r²SCAN+rVV10 predicts that the reaction Ga(CH3)2* + H* → GaCH3* + CH4(g) (elimination from an adsorbed fragment; the group's CH3 leaves with the other site's H, and its Ga atom bonds to that site) at two bonded surface atoms (Si-Ga(CH3)2 and Si-H) on otherwise H-passivated Si(110) surface (simulation box cross-sectional area: 1.25 nm2) (remark: its k-points omit Γ, so the gap may be too wide) has a lowest unoccupied level of the slab (after the step, with any gaseous product gone, relative to vacuum) of -2.88 eV.
r²SCAN+rVV10 gives the reaction GeH3SiH3(g) + H* → SiH3* + GeH4(g) (exchange with a surface group; the molecule's Si atom gives one of its own H atoms to the leaving group, and takes the surface's) at a surface Ge atom next to Si on H-covered Si(001)-2×1 (2.36 nm² cell) (remark: its k-points omit Γ, so the gap may be too wide) a lowest unoccupied level of the slab (after the step, with any gaseous product gone, relative to vacuum) of -3.39 eV.
HSE06-D3(BJ)//r²SCAN+rVV10 gives the reaction O-H* + SnMe4 → O-SnMe3* + CH4 (first ligand exchange) on (101)-oriented alpha-cristobalite SiO<sub>2</sub> with a silanol number of 4.9 OH/nm2 (all single silanols) (simulation box cross-sectional area: 1.63 nm2) a lowest unoccupied level of the slab (after the step, with any gaseous product gone, relative to vacuum) of -1.08 eV.